Q: What does r2SCAN give for Nb4KO5F (P4/mmm, No. 123)?
A: The spin polarisation of the current, negative for the minority spin is 0.00 %, the lowest plasma frequency of any direction is 0.91 eV, the highest plasma frequency of any direction is 3.11 eV, the resistivity times mean free path is 34.6 10⁻¹⁶ Ω m², the resistivity times mean free path, along the best axis is 24.6 10⁻¹⁶ Ω m² and the resistivity times mean free path, along the worst axis is 189.4 10⁻¹⁶ Ω m².

Task: estimate the r2SCAN result for InCu4Mg (F-43m, No. 216).
Answer: spin polarisation of the current, negative for the minority spin 0.00 %, lowest plasma frequency of any direction 6.92 eV, highest plasma frequency of any direction 6.92 eV, resistivity times mean free path 8.5 10⁻¹⁶ Ω m², resistivity times mean free path, along the best axis 8.5 10⁻¹⁶ Ω m² and resistivity times mean free path, along the worst axis 8.5 10⁻¹⁶ Ω m²